formula, space group, method, ΔEf [eV atom⁻¹]
Ba2ZnO3, C2/c, MACE-MPA-0 (machine-learned potential), -2.3